{"compound": "C on Si's site with added H near the interface of nitrided SiO2 on 4H-SiC(11-20)", "system": "0.9 Å into the 4H-SiC from interface 1", "method": "HISS", "remark": "one site in one model; the passivant doesn't stay bonded at the defect; the same calculation in HSE06 missed its lab check", "position of the +1/0 charge transition level relative to the valence-band maximum of 4H-SiC [eV]": 2.41, "position of the 0/-1 charge transition level relative to the valence-band maximum of 4H-SiC [eV]": 2.75}